| compound | system | theory | remark | result |
|---|---|---|---|---|
| amorphous phase of In-Ga-Zn-O with 1:3:6 cation stoichiometry | O atom (bonded to 1 In, 1 Ga and 2 Zn at 1.88 to 2.14 Å), pristine, quenched model 5 | r²SCAN | such values missed their lab check; a learned potential made the glass | quadrupole coupling C_Q of ¹⁷O -3.12 MHz; field-gradient asymmetry η 0.21 |
| amorphous ternary oxide containing gallium and zinc in a mole ratio of 1 to 1 | O atom (bonded to 2 Ga and 1 Zn; 3.81 Å from the defect) at interstitial H (charge -1; as H on metal; nearest metals Zn at 1.7 Å, Zn at 1.7 Å, Ga at 2.6 Å, Ga at 3.0 Å and Zn at 3.4 Å) | HSE06 on r2SCAN geometries | such values missed their lab check; a learned potential made the glass; the structure isn't a minimum in HSE06; usually not the lowest form at this charge | quadrupole coupling C_Q of ¹⁷O 5.77 MHz |
| amorphous In-Ga-Zn oxide (In:Ga:Zn = 1:3:2) | O atom (neighbours Zn at 1.89 Å (which has 3 O), Zn at 1.96 Å (4 O), Zn at 2.00 Å (4 O), Zn at 2.10 Å (4 O); 2.46 Å from the defect) at an O vacancy (charge +2; the missing O was bonded to 1 In, 1 Ga and 2 Zn; nearest metals Ga at 1.9 Å, Zn at 2.3 Å, Zn at 2.3 Å, In at 2.8 Å and Zn at 3.4 Å) | LAK on r2SCAN geometries | such values missed their lab check; a learned potential made the glass | quadrupole coupling C_Q of ¹⁷O 3.45 MHz; field-gradient asymmetry η 0.35 |
| amorphous ternary oxide containing gallium and zinc in a mole ratio of 1 to 5 | O atom (of a hydroxyl; neighbours Zn at 1.95 Å (which has 4 O), Zn at 2.00 Å (4 O); H at 0.983 Å; 0.98 Å from the defect) at interstitial H (charge +1; as a hydroxyl; nearest metals Zn at 2.4 Å, Zn at 2.6 Å, Zn at 3.1 Å, Ga at 3.1 Å and Zn at 3.1 Å) | LAK on r2SCAN geometries | such values missed their lab check; a learned potential made the glass | quadrupole coupling C_Q of ¹⁷O 6.66 MHz; field-gradient asymmetry η 0.63 |